DFT results

1. Si4C (space group C2/m): DFT-r2SCAN density of states within about 0.4 eV of the Fermi energy 0.114 states/eV per atom
2. Zr4Fe2As3 (space group Amm2): v2-sregTM density of states within about 0.4 eV of the Fermi energy 0.608 states/eV per atom, spin polarisation of the electronic states near the Fermi level -23.77 %, highest spin moment of any atom 2.010 μ_B
3. Fe6BSiGe (space group P-6): DFT (LDA) density of states within about 0.4 eV of the Fermi energy 0.735 states/eV per atom, spin polarisation of the electronic states near the Fermi level -42.44 %, highest spin moment of any atom 2.197 μ_B
4. Ca2Ag (space group I4/mmm), Au_Ag, 1 in 9: DFT-PBEsol density of states within about 0.4 eV of the Fermi energy 0.829 states/eV per atom
5. ZrSnS2Te2 (space group P3m1): r2SCAN+D3(BJ) density of states within about 0.4 eV of the Fermi energy 0.312 states/eV per atom
6. Ti6Sn2O (space group P-3m1): DFT-r2SCAN density of states within about 0.4 eV of the Fermi energy 0.911 states/eV per atom
7. MgRh3B (space group C2): SCAN+rVV10 density of states within about 0.4 eV of the Fermi energy 0.613 states/eV per atom
8. Ca2PdCuP2 (space group P-6m2), Mg_Ca, 1 in 18: optB88-vdW density of states within about 0.4 eV of the Fermi energy 0.217 states/eV per atom